Simulation summary

| Formula | Space group | System | Functional | Result |
|---|---|---|---|---|
| MoSSe | P3̄m1, No. 164 | - | r2SCAN+rVV10 and r2SCAN | Fröhlich α (electrons) 0.022; binding energy of the electron polaron 0.77 meV; effective mass of the electron polaron 0.64 mₑ; dimensionless Fröhlich hole–phonon coupling constant 0.027; hole polaron stabilization energy 0.95 meV; polaron effective mass mp* (holes) 0.92 mₑ |
| Ba₂O₆TiZr | Fm3̄m, No. 225 | Ti 2p core level, reference: titanium, in space group 194 | r2SCAN | binding energy relative to the valence band maximum 455.47 eV; core-level binding energy shift 1.67 eV; core-level shift in the initial-state approximation -0.09 eV; screening contribution to the core-level shift 1.77 eV |
| BeCdSe₂ | Pna2₁, No. 33 | valence-band holes | HSE06 + SOC | Seebeck coefficient (1e+18 cm⁻³ doping, 600 K) 586 μV/K; Seebeck coefficient (1e+19 cm⁻³ doping, 600 K) 390 μV/K; Seebeck coefficient (1e+20 cm⁻³ doping, 600 K) 209 μV/K; Seebeck coefficient (1e+21 cm⁻³ doping, 600 K) 71 μV/K |
| BeTe₂Zn | Pmn2₁, No. 31 | electrons in the conduction band | HSE06 + SOC | Seebeck coefficient (1e+18 cm⁻³ doping, 600 K) -561 μV/K; Seebeck coefficient (1e+19 cm⁻³ doping, 600 K) -367 μV/K; Seebeck coefficient (1e+20 cm⁻³ doping, 600 K) -198 μV/K; Seebeck coefficient (1e+21 cm⁻³ doping, 600 K) -91 μV/K |
| Be₂GeP₄Si | I4̄, No. 82 | T = 300 K | r2SCAN | phonon frequency below which 50% of the heat is carried 70 cm⁻¹; phonon frequency below which 90% of the heat is carried 174 cm⁻¹ |
| AlCrO3 | R-3 | - | r2SCAN+U | root-mean-square displacement of Al along one axis at 0 K 0.041 angstrom; root-mean-square displacement of Cr along one axis at 0 K 0.034 angstrom; root-mean-square displacement of O along one axis at 0 K 0.048 angstrom |
| Ga₂O₈V₃ | C2/c, No. 15 | - | r2SCAN+U and HSE06 | wavenumber of the highest-lying longitudinal polar phonon 805 cm⁻¹ |
| Ag₃BO₃ | R3̄c, No. 167 | valence-band holes | HSE06 + SOC | peak thermoelectric power factor per relaxation time at 300 K 16 ×10¹⁰ W/(m K² s); peak thermoelectric power factor per relaxation time at 600 K 18 ×10¹⁰ W/(m K² s); peak thermoelectric power factor per relaxation time at 900 K 20 ×10¹⁰ W/(m K² s) |